Simulation summary

Formula & Space group & System & Method & Remark & Result \\
\hline
cubic InP & F-43m, No. 216 & Se atom occupying a P lattice site, in its lowest form at each charge & r2SCAN & - & triply degenerate eigenvalue of the elastic dipole tensor (q = +1, EF = Ev, > 0 for dilatation of the crystal) 3.8 eV \\
NiCl2 (10-14) with one NiCl2 unit added & - & reaction NiH* + Cl* + H2(g) → NiH2* + HCl(g) at the added Ni atom (originally bonded to 4 Cl), 1.44 nm² cell & HSE06-D3(BJ)//r2SCAN+rVV10 & not checked against measurements; a state may be metastable; another spin state is close in energy; its electronic state is in doubt & ligand uptake energy (negative = exothermic) 0.79 eV \\
NH-terminated TiN(111) (1 ML of NH on the sites of the next N layer) & - & N atom (bonded to N and 3 Ti of the surface) of adsorbed atomic N, coverage 1.08 per nm² & r2SCAN on r2SCAN+rVV10 geometries & an idealized termination; a bond of the surface opens & Bader effective charge of nitrogen in the ground state -0.97 e; N Bader charge (core-hole state, incl. hole charge) -0.98 e; Bader electrons gained by the adsorbate upon core-hole creation (overestimates the charge transfer) 1.01 \\
non-crystalline In–Ga–Zn oxide with [In]:[Ga]:[Zn] = 1:3:6 & - & O atom (neighbours Ga at 1.94 Å (which has 4 O), Zn at 2.00 Å (4 O), Zn at 2.05 Å (3 O), Zn at 2.10 Å (3 O); 2.64 Å from the defect) at interstitial H (charge -1; as H on metal; nearest metals Zn at 1.6 Å, Zn at 1.7 Å, Zn at 2.9 Å, Zn at 3.1 Å and Zn at 3.2 Å) & HSE06 on r2SCAN geometries & such values missed their lab check; a learned potential made the glass; usually not the lowest form at this charge; includes a lasting rearrangement of the glass; the sign means little, as η is near 1 & ¹⁷O C_Q -2.47 MHz; EFG asymmetry parameter η 0.89 \\
wurtzite AlN & P63mc, No. 186 & Pd atom occupying an Al lattice site, charge 0, spin 3/2, about C3v symmetry & HSE06 & - & sum of Al atomic spin populations 0.11 electrons; sum of N atomic spin populations 1.47 electrons; sum of Pd atomic spin populations 1.43 electrons \\
bare Cu(111) facet & - & reaction AlMe* → Al* + Me* (further dissociation; following AlMe3 → AlMe2* + Me* and then AlMe2* → AlMe* + Me*; the grafted Al is bonded to three Cu of the surface), 0.88 nm² cell & rev-vdW-DF2//r2SCAN+rVV10 & not checked against measurements & reaction energy 1.35 eV; reaction energy to the product at the most stable site found 0.55 eV \\
zircon-type HfO4Si & - & interstitial H atom next to an Y atom occupying a Hf lattice site, in its lowest form at each charge & HSEsol & not checked against measurements & relaxation volume (charge state +1, electron reservoir at the VBM) 9.8 Å3; relaxation volume in charge state +1 with the Fermi level at the conduction band minimum 13.4 Å3 \\
gas-phase ion-pair formation e⁻ + As(NMe2) → As⁻ + NMe2⁺ (rearranged) + e⁻ & - & - & ωB97M-V//ωB97X-D3(BJ) & not checked against measurements; a ground state's spin is unsure & thermochemical threshold Eth(0 K) 7.15 eV \\
Ta in place of one Si atom 5.3 Å below the Si-terminated ZrSi2(021) surface & - & axes c < a < b, Ta relaxes off the site & rev-vdW-DF2 & - & height of Ta relative to the top atomic plane of the clean surface -4.43 Å; off-site displacement of Ta 0.86 Å; shortest d(Ta–Si) 2.47 Å; shortest d(Ta–Zr) 2.76 Å; Bader effective charge of Ta 0.34 e; maximal displacement magnitude among host atoms 0.30 Å \\
the gas-phase oxidative addition RhH(PF3)3 + N2H4 → RhH(NH2)2(PF3)3 & - & - & ωB97X-D3(BJ) & - & q_Hirshfeld(Rh) in the first reactant -0.06 e; length of the reacting N–N bond in the second reactant 1.42 Å; Mayer bond order of the reacting N–N bond in the second reactant 1.08; net atomic charge of the reacting N in reactant 2 by Hirshfeld partitioning -0.23 e \\
the reaction SiBr2Cl* → SiBr2* + Cl* on Mo/Si-terminated tetragonal MoSi2(110) & - & - & r2SCAN+rVV10//rev-vdW-DF2 & the same calculation in rev-vdW-DF2 missed its lab check; the saddle has no imaginary mode on a rigid slab & intrinsic activation energy of the surface step, from the adsorbed reactant 0.34 eV \\
4H-SiC & P63mc & Sc on Si's site next to interstitial H, in its lowest form at each charge & HSE06 & not checked against measurements & E(0/2−) - E_VBM 2.62 eV; ∂(ε(0/-2) − E_VBM)/∂P 5 meV/GPa; pressure derivative of the (0/-2) level depth below the conduction-band minimum -3 meV/GPa \\
α-Al2O3 & R-3c & Mo on Al's site, charge +2, spin 1/2, about C1 symmetry, nucleus: O with 3 Al at 1.89 to 2.05 Å and 1 Mo at 1.93 Å, 1.93 Å from the atom with the most spin & r2SCAN on HSE06 geometries & in a test radical the isotropic part was over 25% off the all-electron value & isotropic ¹⁷O HFCC -8.01 MHz; electron–nuclear dipolar coupling constant T for ¹⁷O (A∥ = A_iso + 2T) -11.4 MHz \\
rutile O2Ti & P42/mnm, No. 136 & Mg atom occupying a Ti lattice site next to an Al atom occupying a Ti lattice site, charge 0, spin 1/2, about C1 symmetry, nucleus: O with 1 O at 1.33 Å, 1 Al at 1.94 Å, 1 Mg at 2.29 Å and 1 Ti at 2.63 Å, 1.33 Å from the atom with the most spin & r2SCAN on HSE06 geometries & a lower, rearranged state exists; in a test radical the isotropic part was over 25% off the all-electron value & isotropic ¹⁷O HFCC -57.5 MHz; electron–nuclear dipolar coupling constant T for ¹⁷O (A∥ = A_iso + 2T) -72.8 MHz \\
an extra Ir atom in amorphous GeS2 & - & charge +3, Fermi level at mid-gap, mean over cells' lowest sites & r2SCAN & not checked against measurements; a learned potential made the glass; charge or spin leaves the guest in some cells; the guest binds to a flaw of the glass in some cells & solution energy referenced to bulk Ir 3.18 eV; solution energy (atomic Ir reference) -3.92 eV \\
hydroxylated wurtzite ZnO(0001), with 5.6 bridging OH per nm² & - & reaction OH* + phenol → OPh* + H2O (surface group's replacement), 1.08 nm² cell & ωB97M-V//r2SCAN+rVV10 & not checked against measurements; the polar slab has an unscreened field; the product isn't quite the equation's & ΔE_rxn from the separated reactants to the separated products -0.42 eV; reaction energy excluding product desorption (separated reactants to adsorbed products) -1.77 eV; ΔE_des of the gaseous product 1.35 eV \\